Q: What does HSE06 hybrid DFT give for an N vacancy near the interface of Si3N4 on the polar faces of GaN (1.4 Å into the GaN from interface 1, the Ga face, (0001), of GaN against Si3N4, at a site bonded to 4 Ga) (remark: one site in one model)?
A: The net spin moment (charge state +1) is 0.00 μB and the shortest distance across the vacancy, Ga-Ga (charge state +1) is 3.03 Å.